Q: What does PBE0-D3(BJ) give for gaseous RhCl(PF3)2 (10 Pa in 100 Pa of N2) (remark: not checked against measurements)?
A: The log10 of the equilibrium fraction of formula units that are monomers (100 °C) is -9.5, the log10 of the equilibrium fraction of formula units that are monomers (200 °C) is -5.9 and the log10 of the equilibrium fraction of formula units that are monomers (400 °C) is -1.9.

Task: estimate the ωB97M-V//PBE0-D3(BJ) result for gaseous IrCl3 (10 Pa in N₂ diluent (100 Pa)) (remark: not checked against measurements; an entropy counts only the lowest spin's states; spin-contaminated; a ground state's spin is unsure).
Answer: log10 of the equilibrium fraction of formula units that are monomers (100 °C) -6.5, log10 of the equilibrium fraction of formula units that are monomers (200 °C) -3.6, log10 of the equilibrium fraction of formula units that are monomers (300 °C) -1.7 and log10 of the equilibrium fraction of formula units that are monomers (400 °C) -0.4